compound  space group  case  method  result
Ca3Hf2O7  I4/mmm  -  revPBE0  lowest zone-centre optic mode frequency (negative when imaginary) -141.2 1/cm
Ga₂AlP₂Sb  #8  ε_biax = -2% in the (100) plane  r2SCAN meta-GGA  lowest zone-centre optic mode frequency (negative when imaginary) 76.98 1/cm
LiRbTeCl₆  #149  -  r2SCAN meta-GGA  lowest zone-centre optic mode frequency (negative when imaginary) 45.77 1/cm; average electronic part of the relative permittivity 2.938; n_∞ (orientational average) 1.714; double refraction (n_e − n_o) -0.131
ordered Cd₀.₂₅Hg₀.₇₅Te  #160  -  r2SCAN meta-GGA  lowest zone-centre optic mode frequency (negative when imaginary) 17.78 1/cm; κ_ph(300 K) perpendicular to the c axis 1.135 W/(m·K)